According to MACE-MPA-0 (machine-learned potential), Ti<sub>2</sub>Al<sub>2</sub>CN in Imm2 has a formation enthalpy of -0.60 eV per atom. According to r2SCAN, the Ir-Pt-Rh compound IrPt<sub>3</sub>Rh<sub>4</sub> in R-3m (remark: without LO-TO splitting) has a highest-frequency Γ mode without LO–TO splitting of 230 cm-1. According to r2SCAN, chalcopyrite CuGaTe<sub>2</sub> (uniaxial strain ∥ [100]: +1%) has a theoretical direct gap E<sub>g</sub>,dir of 0.702 eV. Experiment gives unstrained CuGaTe2 (chalcopyrite, I-42d) a band gap of 1.2 eV (300 K). According to MACE-MPA-0 (machine-learned potential), Hg<sub>6</sub>S<sub>3</sub>Se<sub>2</sub>Te in P3m1 has a bulk modulus B of 41 GPa. At the HISS level, HfTi2Au in P4/mmm (remark: without LO-TO splitting) shows a highest-frequency Γ mode without LO–TO splitting of 247 cm-1. At the PBEsol level, BePbPAs in I212121 (remark: without LO-TO splitting) shows a highest-frequency Γ mode without LO–TO splitting of 562 cm-1. According to r2SCAN, YNiCdSi2 in I-4m2 has a theoretical density of 6.105 g cm⁻³, a ⟨d<sub>NN</sub>⟩ of 2.543 Å, a lattice constant a of 4.039 Å, a cell parameter along the c axis of 10.54 Å and a mean distance between the cadmium site and the 4 closest atoms of 2.503 Å. According to HSE06, the niobium phosphide NbP<sub>2</sub> in C2/m has a volume of 15.7 Å³ per atom.